With r2SCAN+rVV10, we obtain for XeF₂ adsorbed on the clean m-HfO₂(-111) surface (coverage 0.76 × 10¹⁴ cm⁻², molecular state) (remark: at best metastable, as a reacted form is lower in r2SCAN+rVV10) a minimum F-Hf distance between adsorbate F and surface Hf of 2.24 Å and a largest Xe-F bond length change, adsorbed minus free molecule of 0.107 Å.